HSE06 on r2SCAN geometries gives a metal with a share of the trapped electrons at an O vacancy (charge 0) in amorphous In-Ga-Zn oxide (In:Ga:Zn = 1:1:4) (remark: such values missed their lab check; a learned potential made the glass) a ⁶⁷Zn QCC magnitude (C_Q), avg. of 22 sites where the metal is Zn of 20.0 MHz, a minimum magnitude of the ⁶⁷Zn quadrupolar coupling constant C_Q over 22 sites where that atom is Zn of 5.3 MHz, a highest absolute value of C_Q(⁶⁷Zn) across 22 Zn-occupied sites of 40.2 MHz and a 1σ dispersion in the magnitude of C_Q (e²qQ/h) for ⁶⁷Zn over 22 zinc sites of 9.2 MHz. HSE06 on r2SCAN geometries predicts that a metal with a share of the trapped electrons at an O vacancy holding one H (charge -1; with two electrons trapped on metals) in amorphous indium gallium zinc oxide with an atomic ratio of In:Ga:Zn = 1:1:2 (remark: such values missed their lab check; a learned potential made the glass; most sites may ionize in a larger cell; some sites include a lasting rearrangement of the glass; most sites are probably less stable than at charge +1) has a ⁶⁷Zn QCC magnitude (C_Q), avg. of 14 sites where the metal is Zn of 23.6 MHz, a minimum magnitude of the ⁶⁷Zn quadrupolar coupling constant C_Q over 14 sites where that atom is Zn of 12.3 MHz, a highest absolute value of C_Q(⁶⁷Zn) across 14 Zn-occupied sites of 43.1 MHz and a 1σ dispersion in the magnitude of C_Q (e²qQ/h) for ⁶⁷Zn over 14 zinc sites of 9.0 MHz.